r2SCAN run on monoclinic Ga(SO₄)F (C2/c) finished: bulk over shear modulus = 1.51, longitudinal sound speed = 6.20 km/s, transverse sound speed = 3.67 km/s, mean sound speed = 4.07 km/s, Debye temperature = 541 K, minimum lattice thermal conductivity = 1.5 W/(m K)
r2SCAN run on tetragonal Fe₆GaSi (P4/mmm) (remark: metallic, and in good metals electrons carry most of the heat) finished: bulk over shear modulus = 2.37, longitudinal sound speed = 5.95 km/s, transverse sound speed = 3.09 km/s, mean sound speed = 3.46 km/s, Debye temperature = 452 K, minimum lattice thermal conductivity = 1.3 W/(m K)
r2SCAN run on orthorhombic Fe₃Zn (Cmmm) (remark: metallic, and in good metals electrons carry most of the heat) finished: bulk over shear modulus = 2.25, longitudinal sound speed = 5.56 km/s, transverse sound speed = 2.94 km/s, mean sound speed = 3.28 km/s, Debye temperature = 425 K, minimum lattice thermal conductivity = 1.2 W/(m K)
r2SCAN run on monoclinic Ga₃SiCN₃ (Pm) finished: bulk over shear modulus = 1.54, longitudinal sound speed = 8.34 km/s, transverse sound speed = 4.92 km/s, mean sound speed = 5.45 km/s, Debye temperature = 730 K, minimum lattice thermal conductivity = 2.0 W/(m K)